{"formula": "cubic NiO₆Sr₂W", "xc": "r2SCAN+U", "E(VB) − E(VB−1) in the spin channel of the valence-band maximum [eV]": 0.00}
{"formula": "KLaPaS₄", "sg": "Imma", "xc": "r2SCAN+rVV10", "net magnetization [Bohr magnetons per atom]": 0.14}
{"formula": "YbGa5", "sg": "I4/mmm", "xc": "r2SCAN", "shortest Ga–Ga distance [Å]": 2.41, "minimum Yb–Ga interatomic distance [Å]": 3.23}
{"formula": "Cr₂GaTe₄", "sg": "Fd3̄m", "xc": "r2SCAN+rVV10", "net magnetization [Bohr magnetons per atom]": 0.96}
{"formula": "Li3TaS4", "sg": "P-43m", "xc": "r2SCAN+rVV10", "modulus of rigidity [GPa]": 7.0, "Young's modulus (Y) [GPa]": 17.7, "Poisson's ratio (μ)": 0.26, "density ρ [g/cc]": 2.54, "bulk modulus of elasticity [GPa]": 12.3, "elastic anisotropy index Aᵁ": 3.4}
{"formula": "Al₄CaY", "sg": "F4̄3m", "xc": "r2SCAN", "DOS at E_F [per eV per atom]": 0.51}
{"formula": "Au₂NOSc₆", "sg": "Fm3̄m", "xc": "r2SCAN", "bulk modulus K [GPa]": 129}
{"formula": "Ca5Au10Cd2", "sg": "Cmce", "xc": "r2SCAN", "Ca 3d PDOS at E_F (states/eV/Ca atom)": 0.22, "Au 5d PDOS at E_F (states/eV/Au atom)": 0.029, "Cd 4d PDOS at E_F (states/eV/Cd atom)": 0.003}
{"formula": "K₃PaSc₂Te₆", "sg": "C2/m", "xc": "r2SCAN+rVV10", "N(E_F) with SOC [per eV per atom]": 0.63}
{"formula": "Zr3NbTe8", "sg": "R-3m", "xc": "r2SCAN+rVV10", "minimum Nb–Te interatomic distance [Å]": 2.84, "minimum Zr–Te interatomic distance [Å]": 2.89}
{"formula": "FeRh₃Zr₈", "sg": "C222", "xc": "r2SCAN", "modulus of rigidity [GPa]": 14.0, "Young's modulus (Y) [GPa]": 40.5, "Poisson's ratio (μ)": 0.44, "density ρ [g/cc]": 7.69, "bulk modulus of elasticity [GPa]": 120, "elastic anisotropy index Aᵁ": 1.0}
{"formula": "AlCoZnZr", "sg": "F4̄3m", "xc": "r2SCAN", "E_f [eV/atom]": -0.37}
{"formula": "Al₅RhY", "sg": "P4/mmm", "xc": "r2SCAN", "ρλ figure of merit along the worst transport axis [×10⁻¹⁶ Ω m²]": 26.8}
{"formula": "AlCs₆Sb₃", "sg": "P2₁/m", "xc": "r2SCAN+rVV10", "5p-projected electron count per Cs site in the occupied bands": 6.0, "occupied Cs 5p band centre relative to the VBM [eV]": -9.93, "3p-projected electron count per Al site in the occupied bands": 2.0, "5s-projected electron count per Sb site in the occupied bands": 1.7, "occupied Sb 5s band centre relative to the VBM [eV]": -7.99, "5p-projected electron count per Sb site in the occupied bands": 4.5}
{"formula": "InLa₂Pt₄Zn₃", "sg": "P4̄m2", "xc": "r2SCAN", "interband contribution to ε_2 at 0.5 eV": 85, "interband contribution to ε_2 at 0.75 eV": 70, "interband contribution to ε_2 at 1 eV": 46, "interband contribution to ε_2 at 1.25 eV": 25, "interband contribution to ε_2 at 1.5 eV": 18, "interband contribution to ε_2 at 2 eV": 12}
{"formula": "CdFeI₄", "sg": "I4̄", "xc": "HSE06", "largest magnitude of the magnetisation integrated over one Fe-centred atomic sphere [μB]": 3.60}